Calculated properties

| Formula | Symmetry | System | Functional | Remark | Surface energy [J m⁻²] |
|---|---|---|---|---|---|
| MnAl2 | Fddd | (010) surface, 9.8 Å film | GGA-PBEsol | - | 2.26 |
| O'3-NaNiO2 | C2/m | (100) surface, 7.5 Å film | r²SCAN | - | 1.27 |
| SrZn2Sn2(010) surface | P2_1/m | 6.8 Å thick | PET-OMAD-S (machine-learned potential) | - | 0.63 |
| Ti5MnIr6(001) surface | P2/m | 19.8 Å thick | MACE-MPA-0 (machine-learned potential) | not the ground state | 2.04 |
| Zr2Zn3(100) surface | Fdd2 | 4.6 Å thick | r²SCAN | - | 1.66 |
| SrLaCuTe3(010) surface | P2_1/m | 8.7 Å thick | HSE | - | 0.50 |
| CaScCu2Ga2(11-20) surface | P-3m1 | 8.6 Å thick | GGA-PBEsol | - | 1.53 |
| Ta8Au(110) surface | I4/mmm | 20.4 Å thick | rMS-RPBEl | doubtful: it includes the strain energy of another functional's geometry | 2.90 |